Calculations on FeRh₉Pt₂ (P4/mmm, no. 123) with r2SCAN meta-GGA yield a Pt-site V_zz of 0.70 ×10²¹ V/m² and an EFG asymmetry (Pt) of 0.00.

Calculations on the 197Au Mössbauer effect in CsAuUS₃ (Cmcm, no. 63) with r²SCAN+rVV10 yield a quadrupole splitting ΔE_Q of Au of -1.91 mm/s, an Au-site V_zz of -17.9 ×10²¹ V/m² and an EFG asymmetry (Au) of 0.13.

With G0W0@HSE06, we obtain for cubic cesium silver antimony chloride (after r2SCAN+rVV10 structural relaxation) a computed smallest direct gap of 4.24 eV.

Calculations on SrPtGa₃ (I4mm, no. 107) with r2SCAN meta-GGA yield a Pt-site V_zz of -3.72 ×10²¹ V/m² and an EFG asymmetry (Pt) of 0.00.

Calculations on RbAg₂SbS₄ (P3₂21, no. 154) (after r2SCAN+rVV10 structural relaxation) with G0W0@r²SCAN, plus r²SCAN's shift by spin-orbit coupling yield a computed bandgap energy of 2.09 eV.

With r²SCAN with HSE06 band edges, we obtain for Sc on Hf's site in Cs2HfF6 (P-3m1) (in the growth that favours it most) (remark: further charges may be stable) a ΔH_f (E_F = E_VBM + E_g/2) of -0.97 eV.

With r²SCAN+rVV10, we obtain for Pnma PtSi(100) on F-43m SiC(111)B (remark: this method failed a lab check: work of separation) an ideal work of separation of 2.95 J/m2.

With r2SCAN meta-GGA, we obtain for Mg₂NiPd₉ (P4/mmm, no. 123) a spin polarisation P(E_F) of -20 %.

Calculations on the Mnᵢ defect in zinc-blende GeSi with DD-RSH-CAM (remark: further charges may be stable) yield a 0–0 transition energy for hole capture starting from charge state +1 of 0.77 eV, a d_FC (hole capture, initial charge state +1) of 0.11 eV, a luminescence band maximum for radiative capture of a hole by the defect with charge +1 of 0.66 eV and a free-to-bound emission linewidth at room temperature (hole capture in charge state +1) of 0.17 eV.

With r2SCAN meta-GGA, we obtain for the 197Au Mössbauer effect in Ba₂AuScO₄ (P4/mmm, no. 123) a quadrupole splitting ΔE_Q of Au of -5.65 mm/s, an Au-site V_zz of -53.3 ×10²¹ V/m² and an EFG asymmetry (Au) of 0.00.

Calculations on RbErSnTe₃ (P2₁/m, no. 11) with r²SCAN+rVV10 shifted to the HSE06 gap (remark: 4f levels left out) yield a direct contribution to the absorption coefficient at 589 nm of 20 per μm.

With r2SCAN meta-GGA, we obtain for TiV₂AuN (P4/mmm, no. 123) an Au-site V_zz of 1.73 ×10²¹ V/m², an EFG asymmetry (Au) of 0.22, a modulus of the gold nuclear quadrupole coupling e²Qq/h of 22.8 MHz and a frequency of the uppermost Au NQR line of 11.5 MHz.

Calculations on Nb₆Cr₅Mn (Immm, no. 71) with r²SCAN with spin–orbit coupling yield an orbital magnetic moment of manganese with spins along the b axis of 0.012 μ_B and an orbital moment of Mn for a-axis magnetisation of 0.011 μ_B.

With r²SCAN with HSE06 band edges, we obtain for the Cl_O defect in bismuth dioxide (C2/c, no. 15) (Wyck. 8f, x/a = 0.18, y/b = 0.44, z/c = 0.66) (remark: further charges may be stable) a transition level ε(+1/-1) measured down from the CBM of 0.14 eV.

With r²SCAN+rVV10 with HSE06 band edges, we obtain for the S_O defect in vanadium pentoxide (C2/m, no. 12) (4i, frac. coords. 0.15 0 0.48, atomic μ fixed by the host's decomposition phases) (remark: further charges may be stable) an E_form at the VBM (q = +2) of -0.22 eV.

Calculations on GaAlSe3 (Cc) with r²SCAN+rVV10 yield a 1D u_rms(Ga) at 0 K of 0.045 Å, a 1D u_rms(Al) at 0 K of 0.053 Å and a 1D u_rms(Se) at 0 K of 0.044 Å.